Formula & Space group & Case & Theory & Remark & E_form [eV/atom] \\
\hline
AgPt3 & #47 & - & RPA@r²SCAN & - & 0.04 \\
WRu2Li & #225 & - & revTPSS & - & 0.04 \\
ScGaCu2O4 & #187 & 2:2 superlattice & PBEsol & - & -1.90 \\
In2Sn & #194 & - & LDA & doubtful: it includes the strain energy of another functional's geometry & 0.04 \\
Hf2ZnIn & P4/mmm & - & r2SCAN & - & -0.21 \\
YNaO2 & C2/m & - & PBEsol & doubtful: it relaxed to a cell whose proportions differ from the given one's by over 8% & -2.85 \\
Y2InAl & Amm2 & - & LDA & doubtful: it includes the strain energy of another functional's geometry & -0.47 \\
In2GaBi3 & #8 & - & HSE06 & - & 0.04 \\